With LDA on r2SCAN+rVV10 geometries, we obtain for a substrate-free film of 6 cation layers cut parallel to (10-10) from a wurtzite-type AlN crystal (P63mc) (3×2, bare, 1 In for Al per cell (92 Å²), dopants in the topmost cation layer) (remark: the same calculation in r2SCAN+rVV10 missed its lab check) a segregation energy per In atom from the film center, negative if favored of -0.618 eV per In.
With PBEsol on r2SCAN+rVV10 geometries, we obtain for a free-standing (0001) film of 7 cation layers cut from wurtzite (P63mc) GaN (2×2 cell, with 3 × (OH⁻ added on the positive face and H⁺ added on the negative face), doped with 1 In for Ga per 35 Å² cell, dopants in the outermost cation layer at the polarization's negative face) (remark: the same calculation in r2SCAN+rVV10 missed its lab check) a segregation energy per In atom from the film center, negative if favored of 0.012 eV per In.
With PBEsol on r2SCAN+rVV10 geometries, we obtain for a free-standing (001) slab of polar orthorhombic (Pca21) Hf0.5Zr0.5O2 with 6 cation layers (c polar axis, Hf and Zr ordered in alternate planes, 1×2 lateral cell, 2 pairs of OH⁻ (positive face) and H⁺ (negative face), 2 In at Hf sites plus 1 O vacancy per 53 Å² cell, dopants in the surface cation layer of the negative face) (remark: the same calculation in r2SCAN+rVV10 missed its lab check; includes a lasting rearrangement of the host; includes a rearrangement of a face with the dopants in the middle) a segregation energy per In atom from the film center, negative if favored of -0.431 eV per In.